{"compound": "NiRb2S2", "space_group": "Immm", "method": "r²SCAN+rVV10", "electric field gradient (EFG) V_zz at rubidium nuclei [×10²¹ V/m²]": 6.34, "Rb-site field-gradient asymmetry parameter": 0.39, "magnitude of e²qQ/h at the Rb site [MHz]": 20.5, "highest nuclear quadrupole resonance frequency of rubidium [MHz]": 10.5, "electric field gradient (EFG) V_zz at nickel nuclei [×10²¹ V/m²]": -13.3, "Ni-site field-gradient asymmetry parameter": 0.01}
{"compound": "IrY2B10", "space_group": "Pbam", "method": "r2SCAN", "electric field gradient (EFG) V_zz at yttrium nuclei [×10²¹ V/m²]": 3.08, "Y-site field-gradient asymmetry parameter": 0.18}
{"compound": "CeCuIn", "space_group": "P-62m", "method": "r2SCAN", "electric field gradient (EFG) V_zz at indium nuclei [×10²¹ V/m²]": 6.84, "In-site field-gradient asymmetry parameter": 0.17, "magnitude of e²qQ/h at the In site [MHz]": 128, "highest nuclear quadrupole resonance frequency of indium [MHz]": 21.2}
{"compound": "VOF3", "space_group": "P2_1/c", "method": "r²SCAN+rVV10", "electric field gradient (EFG) V_zz at vanadium nuclei [×10²¹ V/m²]": -4.01, "V-site field-gradient asymmetry parameter": 0.77, "magnitude of e²qQ/h at the V site [MHz]": 5.04, "highest nuclear quadrupole resonance frequency of vanadium [MHz]": 1.01, "electric field gradient (EFG) V_zz at oxygen nuclei [×10²¹ V/m²]": -2.30, "O-site field-gradient asymmetry parameter": 0.82}
{"compound": "CsInUBr6", "space_group": "P-31c", "method": "r²SCAN+U", "electric field gradient (EFG) V_zz at cesium nuclei [×10²¹ V/m²]": 0.84, "Cs-site field-gradient asymmetry parameter": 0.00, "magnitude of e²qQ/h at the Cs site [MHz]": 0.070, "highest nuclear quadrupole resonance frequency of cesium [MHz]": 0.015, "electric field gradient (EFG) V_zz at indium nuclei [×10²¹ V/m²]": 1.47, "In-site field-gradient asymmetry parameter": 0.00}
{"compound": "BaMnCuAs2", "space_group": "I-4m2", "method": "r2SCAN", "electric field gradient (EFG) V_zz at arsenic nuclei [×10²¹ V/m²]": -4.19, "As-site field-gradient asymmetry parameter": 0.43, "magnitude of e²qQ/h at the As site [MHz]": 31.5, "highest nuclear quadrupole resonance frequency of arsenic [MHz]": 16.2}
{"compound": "C7H8CuIN2O2", "space_group": "P-1", "method": "r²SCAN+rVV10", "electric field gradient (EFG) V_zz at copper nuclei [×10²¹ V/m²]": -5.83, "Cu-site field-gradient asymmetry parameter": 0.12, "magnitude of e²qQ/h at the Cu site [MHz]": 31.0, "highest nuclear quadrupole resonance frequency of copper [MHz]": 15.5, "electric field gradient (EFG) V_zz at iodine nuclei [×10²¹ V/m²]": 26.3, "I-site field-gradient asymmetry parameter": 0.45}
{"compound": "Ca2Mg(PO4)2·2H2O", "space_group": "P-1", "method": "r2SCAN", "electric field gradient (EFG) V_zz at calcium nuclei [×10²¹ V/m²]": 2.52, "Ca-site field-gradient asymmetry parameter": 0.66, "magnitude of e²qQ/h at the Ca site [MHz]": 2.49, "highest nuclear quadrupole resonance frequency of calcium [MHz]": 0.509, "electric field gradient (EFG) V_zz at magnesium nuclei [×10²¹ V/m²]": -1.67, "Mg-site field-gradient asymmetry parameter": 0.38}
{"compound": "La6As2PSe3", "space_group": "C2/m", "method": "r²SCAN+rVV10", "electric field gradient (EFG) V_zz at arsenic nuclei [×10²¹ V/m²]": 1.11, "As-site field-gradient asymmetry parameter": 0.09, "magnitude of e²qQ/h at the As site [MHz]": 8.36, "highest nuclear quadrupole resonance frequency of arsenic [MHz]": 4.19, "electric field gradient (EFG) V_zz at phosphorus nuclei [×10²¹ V/m²]": 0.45, "P-site field-gradient asymmetry parameter": 0.26}
{"compound": "ordered Cs0.375Rb0.625H", "space_group": "R-3m", "method": "r²SCAN+rVV10", "electric field gradient (EFG) V_zz at cesium nuclei [×10²¹ V/m²]": -3.11, "Cs-site field-gradient asymmetry parameter": 0.97, "magnitude of e²qQ/h at the Cs site [MHz]": 0.258, "highest nuclear quadrupole resonance frequency of cesium [MHz]": 0.050}
{"compound": "Cu2IrMg4", "space_group": "R-3m", "method": "r2SCAN", "electric field gradient (EFG) V_zz at copper nuclei [×10²¹ V/m²]": -0.45, "Cu-site field-gradient asymmetry parameter": 0.00, "magnitude of e²qQ/h at the Cu site [MHz]": 2.38, "highest nuclear quadrupole resonance frequency of copper [MHz]": 1.19}
{"compound": "Fr3N4H12F3", "space_group": "I-43d", "method": "r2SCAN", "electric field gradient (EFG) V_zz at francium nuclei [×10²¹ V/m²]": -0.73, "Fr-site field-gradient asymmetry parameter": 0.00, "electric field gradient (EFG) V_zz at nitrogen nuclei [×10²¹ V/m²]": -7.08, "N-site field-gradient asymmetry parameter": 0.00, "magnitude of e²qQ/h at the N site [MHz]": 3.50, "highest nuclear quadrupole resonance frequency of nitrogen [MHz]": 2.62}
{"compound": "KCrP2SeS6", "space_group": "C2", "method": "r²SCAN+rVV10", "electric field gradient (EFG) V_zz at potassium nuclei [×10²¹ V/m²]": 1.24, "K-site field-gradient asymmetry parameter": 0.79, "magnitude of e²qQ/h at the K site [MHz]": 1.81, "highest nuclear quadrupole resonance frequency of potassium [MHz]": 0.994, "electric field gradient (EFG) V_zz at chromium nuclei [×10²¹ V/m²]": -0.88, "Cr-site field-gradient asymmetry parameter": 0.02}
{"compound": "PbCaSrCl6", "space_group": "P4_2nm", "method": "r²SCAN+rVV10", "electric field gradient (EFG) V_zz at strontium nuclei [×10²¹ V/m²]": 2.48, "Sr-site field-gradient asymmetry parameter": 0.52, "magnitude of e²qQ/h at the Sr site [MHz]": 18.3, "highest nuclear quadrupole resonance frequency of strontium [MHz]": 2.98, "electric field gradient (EFG) V_zz at calcium nuclei [×10²¹ V/m²]": -0.83, "Ca-site field-gradient asymmetry parameter": 0.79}
{"compound": "Rh6PtAl", "space_group": "C2/m", "method": "r2SCAN", "electric field gradient (EFG) V_zz at aluminum nuclei [×10²¹ V/m²]": -0.29, "Al-site field-gradient asymmetry parameter": 0.16, "magnitude of e²qQ/h at the Al site [MHz]": 1.03, "highest nuclear quadrupole resonance frequency of aluminum [MHz]": 0.307}
{"compound": "Zr2TiGa2", "space_group": "P4/mbm", "method": "r2SCAN", "electric field gradient (EFG) V_zz at zirconium nuclei [×10²¹ V/m²]": 2.95, "Zr-site field-gradient asymmetry parameter": 0.72, "magnitude of e²qQ/h at the Zr site [MHz]": 12.5, "highest nuclear quadrupole resonance frequency of zirconium [MHz]": 3.48, "electric field gradient (EFG) V_zz at titanium nuclei [×10²¹ V/m²]": 2.14, "Ti-site field-gradient asymmetry parameter": 0.00}